DFT results

GdNiAl (P-62m), (10-10) surface, 11.8 Å film
functional: HSE06
work function: 2.95 eV

ScO (R-3m), (11-20) surface, 6.6 Å film
functional: PBEsol
work function: 2.70 eV

Ti-Co compound TiCo₃, (0001)-oriented film, film thickness ~8 Å
functional: PBEsol
work function: 4.93 eV

Sc₃AsS₂(101̄0) (P3̄m1), film thickness 6.4 Å
functional: LDA
work function: 3.83 eV